At the HSE06 level, BeCdSnO4 (I-4) shows a volume of 13.5 Å³/atom.
According to LDA, MnAl (Pm3̄m, no. 221) (-0.5% biaxial strain in the (110) plane) has a net magnetic moment of 0.94 μB/atom.
According to r2SCAN, Pb₂STe (R3m, no. 160) (+1% biaxial strain in the (0001) plane) has a mean electron effective mass of 0.18 m_e.
At the PET-OMAD-S (machine-learned potential) level, YAgCd (C2/m, no. 12) shows a formation energy of -0.33 eV/atom.